DFT results

rSCAN gives Sr<sub>2</sub>ScNbO<sub>6</sub> in P4/mmm (remark: doubtful) an electron effective mass of 0.45 electron masses.
PBE predicts that MgO in Fm-3m has an electron effective mass of 0.35 electron masses.